DFT results

Crystal & Space group & Case & experiment & Method & Remark & Result \\
\hline
Be4TeO7 & F-43m & - & - & DFT-r2SCAN & - & theoretical bandgap energy 2.4 eV \\
Heusler VMn2Al & Fm-3m & - & saturation moment per atom 0.455 μB (L2_1) & DFT (LDA) & doubtful & net magnetic moment μ 0.5 μB per atom \\
Sn$_2$Si$_3$ & Imm2, orthorhombic & - & - & PET-OMAD-S (machine-learned potential) & - & average volume per atom 25 A^3/atom \\
InGaN$_2$ & P3m1, trigonal & +1% uniaxial strain parallel to [0001] & - & DFT-PBEsol & - & mean lateral strain ε$_{lat}$ -0.225 % \\
GaAl$_4$As$_3$Sb$_2$ & R3m, rhombohedral & - & - & DFT-PBEsol & - & lattice parameter along the a axis 4.154 Å; cell parameter along the c axis 50.97 Å; calculated density 4.225 g/cc; mean nearest-neighbour distance 2.510 Å \\
Ga$_5$P$_4$Sb & I$\bar{4}$, tetragonal & - & - & RPBE & - & hole effective mass (harmonic mean over directions) 0.198 m0 \\
Ga$_3$PAs$_2$ & Cm, monoclinic & - & - & DFT-PBEsol & doubtful: it includes the strain energy of another functional's geometry & energy relative to the ordered Imm2 structure 1.788 meV/atom \\
LiFeAl$_{10}$O$_{17}$ & R3m, rhombohedral & - & - & PBE+U & - & net magnetic moment μ 0.2 μB per atom \\
AlB2-type titanium diboride & P6/mmm, hexagonal & - & - & WC & - & near-Fermi-level density of states (DOS, window half-width ≈ 0.2 eV) 0.137 states/eV per atom \\
Mg5Cu2O7 & C2/m & - & - & DFT-r2SCAN & - & theoretical bandgap energy 0.0 eV \\
W$_2$CSi & R$\bar{3}$m, rhombohedral & at 4.5 gigapascals & - & DFT-r2SCAN & - & relative volume variation -1.595 % \\
In$_2$AlP$_2$As & P3m1, trigonal & - & - & PW91 & doubtful: it includes the strain energy of another functional's geometry & enthalpy of formation -0.3 eV atom⁻¹ \\
TiWAl6 & C2/m & - & - & DFT-r2SCAN & - & lattice parameter along the a axis 9.205 Å; b lattice parameter 3.777 Å; cell parameter along the c axis 7.628 Å; calculated density 5.409 g/cc; mean nearest-neighbour distance 2.680 Å; conventional unit cell angle β 114.3 ° \\
Sr2MgB2O6 & C2/m & - & - & DFT-PBEsol & without LO-TO splitting & highest optical phonon frequency at Γ 1261 cm-1 \\
CdNiVO4 & Cmcm & - & - & PBE+U & - & lattice parameter along the a axis 6.006 Å; b lattice parameter 9.202 Å; cell parameter along the c axis 6.674 Å \\
YScF$_6$ & P$\bar{3}$m1, trigonal & - & - & mBJ & - & m$_e$* 2.23 m0 \\
Cd$_3$Hg$_2$S$_3$Se$_2$ & R3m, rhombohedral & (0001) biaxial strain, ε = -1.5% & - & PBEsol+D3 & - & average volume per atom 25 A^3/atom \\
Zn$_3$S$_2$Se & I$\bar{4}$m2, tetragonal & (001) biaxial strain, ε = -0.5% & - & HSE06@PBE & - & theoretical bandgap energy 2.9 eV \\
Ag$_3$Zn$_3$Ge$_2$ & Pmm2, orthorhombic & (001) biaxial strain, ε = +2.4% & - & DFT-r2SCAN & - & average volume per atom 17 A^3/atom \\
chlorargyrite (silver chloride) & - & -1.6% uniaxial strain parallel to [001] & unstrained AgCl (Fm-3m): electronic permittivity 4.04 (square of refractive index), refractive index 2 (infrared) & DFT (LDA) & - & average electronic part of the relative permittivity 5.389; directionally averaged long-wavelength refractive index 2.321; birefringence (n$_e$ − n$_o$) 0.043 \\
Lu$_4$IrAuAg$_2$ & R$\bar{3}$m, rhombohedral & uniaxial strain ∥ [0001]: -3.6%, transverse dimensions constant & - & DFT-PBEsol & - & near-Fermi-level density of states (DOS, window half-width ≈ 0.2 eV) 0.544 states/eV per atom; strain-induced change in total energy 16.45 meV/atom; uniaxial stress (+ tensile, − compressive) -7.636 GPa \\
WSSe & - & nanosheet, biaxial strain ε$_∥$ = +3% & - & Stillinger-Weber (force field) & - & lowest zone-centre optic mode frequency (negative when imaginary) 200.7 cm-1 \\
MgLiBi & P4/nmm, tetragonal & - & - & PET-OMat-S (machine-learned potential) & - & enthalpy of formation -0.4 eV atom⁻¹ \\
MgInGaSnN$_4$ & Pm, monoclinic & - & - & GW (G0W0 from PBE) & - & theoretical smallest valence-to-conduction band gap at the same k-point 1.177 eV \\
In$_5$AlP$_2$As$_4$ & Pm, monoclinic & - & - & DFT-r2SCAN & - & hole effective mass (harmonic mean over directions) 0.090 m0 \\
TiW$_2$ & Fmmm, orthorhombic & - & - & revPBE & doubtful: it includes the strain energy of another functional's geometry & enthalpy of formation 0.0 eV atom⁻¹ \\
FeNiB & Ima2 & +3.6% biaxial strain in the (001) plane & - & DFT-PBE & - & net magnetic moment μ 0.8 μB per atom \\
Ti$_3$VWC$_5$ & R3m, rhombohedral & - & - & AM05 & - & average volume per atom 10 A^3/atom \\
Ta$_6$NbC$_7$ & R$\bar{3}$m, rhombohedral & - & - & revTPSS & - & near-Fermi-level density of states (DOS, window half-width ≈ 0.4 eV) 0.315 states/eV per atom \\
SnWO$_5$ & Pmc2$_1$, orthorhombic & -1% uniaxial strain parallel to [001] & - & DFT-PBEsol & - & m$_e$* 1.29 m0 \\
SnGeO$_4$ & Cmmm, orthorhombic & -1.5% uniaxial strain parallel to [010] & - & HSE06@PBE & - & theoretical bandgap energy 2.4 eV \\
AgIn & P4/mmm, tetragonal & +3.6% (001) biaxial strain, out-of-plane dimension fixed & - & DFT (LDA) & - & mean nearest-neighbour distance 3.035 Å; minimum first-shell coordination distance d$_{min}$ of In 3.035 Å; longest In–neighbour distance in the first coordination sphere 3.149 Å \\